First-principles data

1. amorphous multicomponent oxide with In, Ga and Zn cations in a mole ratio of 2:3:1, O atom (bonded to 3 In and 1 Zn; 2.85 Å from the defect) at an O vacancy holding one H (charge -1; as H on metal; the missing O was bonded to 1 In and 2 Ga; nearest metals Ga at 2.0 Å, In at 2.1 Å, Ga at 2.2 Å, Ga at 2.6 Å and Ga at 3.4 Å): HSE06 on r2SCAN geometries (remark: such values missed their lab check; a learned potential made the glass; it may ionize in a larger cell; metals trap two of the electrons, and in HSE06 such forms are almost never as stable as charge +1) quadrupole coupling C_Q of ¹⁷O -1.19 MHz
2. reaction Co(EtCp)2(g) + SiHCl3(g) → CoSi(s) + 2 cyclo[C(CHCH3)CHCHCHCH](g) + 3 HCl(g): ωB97M(2) with measured sublimation enthalpies and rev-vdW-DF2's formation energy of the solid (remark: the same calculation in ωB97M-V missed its lab check) reaction enthalpy at 298 K 4.35 eV
3. gaseous HfCp2F2, name: bis(cyclopentadienyl)difluorohafnium: ωB97X-D3(BJ) zero-point energy 4.757 eV
4. polar orthorhombic (Pca21) HfO₂ with Si on 6.25% of the cation sites, (001)-oriented film at -3% epitaxial strain, biaxial, one Hf₃₀Si₂O₆₄ special quasirandom structure, uniform switching in which polar layers become spacers and vice versa: r²SCAN (remark: not checked against measurements) switching barrier 89.3 meV per formula unit, energy of the reversed state relative to the start, with the dopants left in place 0.0 meV per formula unit, spontaneous polarization (half the charge switched along c) 54.9 μC/cm²